Simulation summary

wurtzite ZnO in P63mc, Pb on Zn's site, neutral, 1e20 defects/cm³, averaged over directions; r2SCAN + T-matrix and Boltzmann transport (remark: this method missed its lab check); reduction of the lattice thermal conductivity at 300 K: 48 %; added thermal resistivity at 300 K: 19 m K/kW